First-principles data

LAK ΔSCF on r²SCAN geometries predicts that a Zn atom (neighbours O at 1.90, 2.03, 2.06 and 2.20 Å; H at 1.73 Å; nearest metal Zn at 2.93 Å; 1.73 Å from the defect) at interstitial H (charge -1; as H on metal; nearest metals Zn at 1.7 Å, Zn at 1.9 Å, In at 2.3 Å, Ga at 2.4 Å and Zn at 3.1 Å) in amorphous In-Ga-Zn oxide (In:Ga:Zn = 5:1:3) (remark: not checked against measurements; a learned potential made the glass; usually not the lowest form at this charge; without the cell's charged background, about 0.2 eV higher per unit of positive charge) has a core-level Zn 2p binding-energy shift (relative to its element's mean in the defect-free film) of 0.07 eV. r²SCAN ΔSCF predicts that a Zn atom (neighbours O at 1.90, 1.97 and 2.06 Å; H at 1.63 Å; nearest metal Zn at 2.83 Å; 1.63 Å from the defect) at an O vacancy holding one H (charge +1; as H on metal; the missing O was bonded to 1 Ga and 2 Zn; nearest metals Zn at 1.7 Å, Zn at 1.9 Å, Ga at 2.4 Å, Zn at 2.8 Å and Zn at 2.8 Å) in amorphous gallium-zinc oxide (1:5 Ga:Zn) (remark: not checked against measurements; a learned potential made the glass; without the cell's charged background, about 0.2 eV higher per unit of positive charge) has a core-level Zn 2p binding-energy shift (relative to its element's mean in the defect-free film) of 0.50 eV.